TiNbC (space group I4_1md, no. 109) | SevenNet-l3i5 (machine-learned potential) | second-order elastic constant C44 69.26 GPa | ν_VRH 0.305 | polycrystalline longitudinal elastic wave velocity v_l 5.852 km s⁻¹ | aggregate shear-wave velocity V_S 3.100 km s⁻¹ | Debye temperature Θ_D from the average sound velocity 429.7 K
Sr3Bi2Se6 (space group R-3m, no. 166), uniaxially strained by -1.5% along [1-100], zero transverse strain | rVV10 | strain-induced change in total energy 1.751 meV per atom | uniaxial stress (+ tensile, − compressive) -1.239 GPa
Ir2AgZn3 (space group Cmmm) | HISS (remark: without LO-TO splitting) | highest optical phonon frequency at Γ 233 cm⁻¹
CsRbAlGaS4 (space group C2, no. 5) | DFT-PBEsol | electron effective mass 0.34 m_e
GaAsO4 (space group I-4) | TASK | electron effective mass 0.61 m_e
CsNaPbF6 (space group P312, no. 149) | SevenNet-l3i5 (machine-learned potential) | incompressibility 16 GPa
ScGaAu2O6 (space group P2/m, no. 10) | MACE-MPA-0 (machine-learned potential) | aggregate shear-wave velocity V_S 2.420 km s⁻¹ | Debye temperature Θ_D from the average sound velocity 344.5 K
Cu4TiTe4 (space group I-42m, no. 121) | HISS+SOC | calculated energy gap 1.56 eV